Mg5CoNi2O8 in P4/mmm / OFR2 (remark: not the ground state) / DOS within ~0.4 eV of E$_F$ 0.246 states/eV per atom / spin polarisation in the vicinity of the Fermi level -46.17 % / largest atomic spin magnetic moment 2.080 μB
tetragonal MgZrNi$_2$ in P4/mmm, No. 123, P4/mmm-type order, 33% pairs of dissimilar atoms / PBEsol / DOS within ~0.4 eV of E$_F$ 0.694 states/eV per atom
hexagonal Pt$_2$Zn$_4$GaSi in P-62m, No. 189 / PBEsol / DOS within ~0.4 eV of E$_F$ 0.158 states/eV per atom / energy relative to the P-6m2 ordering -16.83 meV atom⁻¹
orthorhombic Mn$_4$FeCoAl$_6$ in Amm2, No. 38 / v2-sregTM / DOS within ~0.4 eV of E$_F$ 0.620 states/eV per atom / spin polarisation in the vicinity of the Fermi level -60.15 % / largest atomic spin magnetic moment 2.248 μB
orthorhombic Ni$_3$GeSi$_2$ in Pmm2, No. 25, +4.5% shear deformation between [001] and [100] / LDA / DOS within ~0.4 eV of E$_F$ 0.303 states/eV per atom / energy relative to the unstrained structure 8.310 meV atom⁻¹ / shearing stress (τ) 5.077 GPa
CrPd8 in I4/mmm, spins ferromagnetic / LDA / DOS within ~0.4 eV of E$_F$ 1.380 states/eV per atom / spin polarisation in the vicinity of the Fermi level 34.03 % / largest atomic spin magnetic moment 2.453 μB
Ta15Ru in Pm-3m / LAK / DOS within ~0.4 eV of E$_F$ 1.103 states/eV per atom
tetragonal Ta$_4$FeP in P4/mcc, No. 124, under biaxial strain of +2.4% in the (001) plane, other dimensions fixed / SCAN / DOS within ~0.4 eV of E$_F$ 0.780 states/eV per atom
rhombohedral SnPbSi$_4$CGe$_5$ in R3, No. 146 / HSE06 / DOS within ~0.4 eV of E$_F$ 0.076 states/eV per atom
tetragonal ordered In$_{2.5}$Ga$_{0.5}$Te$_4$ in I-4, No. 82, -1.5% strain applied along the [001] axis / r²SCAN / DOS within ~0.4 eV of E$_F$ 0.286 states/eV per atom / energy relative to the unstrained structure 0.707 meV atom⁻¹ / longitudinal stress in uniaxial tension (+) or compression (−) -0.473 GPa
rhombohedral Au$_2$SnSb in R-3m, No. 166 / PBEsol (remark: doubtful: the k-mesh, or the interpolation on it, may be too coarse) / DOS within ~0.4 eV of E$_F$ 0.410 states/eV per atom
Mg2Pd5Ag3Au2 in Cm, at 7.5 GPa / HSEsol / DOS within ~0.4 eV of E$_F$ 0.246 states/eV per atom